{"compound": "Cd4HgS2Se3", "space_group": "R3m", "system": "(11-20) facet, film 4.2 angstroms in thickness", "method": "PET-MAD-S 1.6+D3(BJ) (machine-learned potential)", "surface energy per unit area [J/m2]": 0.41}
{"compound": "CsHgBrI2", "space_group": "P2_1/m", "system": "(1 0 0) facet, film 7.8 angstroms in thickness", "method": "HISS", "remark": "doubtful: it includes the strain energy of another functional's geometry", "surface energy per unit area [J/m2]": 0.04}
{"compound": "Mg2RuIn", "space_group": "P6_3/mmc", "system": "(0001) facet, film 16.7 angstroms in thickness", "method": "DFT (LDA)", "remark": "doubtful: it includes the strain energy of another functional's geometry", "surface energy per unit area [J/m2]": 1.08}
{"compound": "Hg3Zn2Te5", "space_group": "Imm2", "system": "(100) surface, 8.9 Å film", "method": "DFT-r2SCAN", "surface energy per unit area [J/m2]": 0.20}
{"compound": "Hf6AlAs2", "space_group": "P-62m", "system": "(10-10) facet, film 18.8 angstroms in thickness", "method": "rev-vdW-DF2", "remark": "doubtful: it includes the strain energy of another functional's geometry", "surface energy per unit area [J/m2]": 1.95}
{"compound": "UCuGa", "space_group": "P6_3/mmc", "system": "(10-10) facet, film 11.9 angstroms in thickness", "method": "PBEsol+SOC", "surface energy per unit area [J/m2]": 1.45}
{"compound": "Ni3GeSi2", "space_group": "P2_1/m", "system": "(1 0 0) facet, film 11.4 angstroms in thickness", "method": "r2SCAN+rVV10", "surface energy per unit area [J/m2]": 1.88}
{"compound": "Rb2O", "space_group": "R-3m", "system": "(11-20) surface, 8.3 Å film", "method": "rVV10", "remark": "doubtful: it includes the strain energy of another functional's geometry", "surface energy per unit area [J/m2]": 0.35}
{"compound": "TiAl5", "space_group": "Cmmm", "system": "(0 1 0) facet, film 12.5 angstroms in thickness", "method": "DFT-HSE06", "remark": "doubtful: it includes the strain energy of another functional's geometry", "surface energy per unit area [J/m2]": 1.00}
{"compound": "Co3Pt4Cu", "space_group": "P4/mmm", "system": "(1 1 0) facet, film 3.8 angstroms in thickness", "method": "r2SCAN+rVV10", "remark": "doubtful: it includes the strain energy of another functional's geometry", "surface energy per unit area [J/m2]": 2.49}
{"compound": "Hf2Ni2GaBi", "space_group": "I-42d", "system": "(010) surface, 8.5 Å film", "method": "DFT-PBEsol", "surface energy per unit area [J/m2]": 1.88}
{"compound": "TmS", "space_group": "Fm-3m", "system": "(0 0 1) facet, film 5.5 angstroms in thickness", "method": "SevenNet-l3i5 (machine-learned potential)", "surface energy per unit area [J/m2]": 0.56}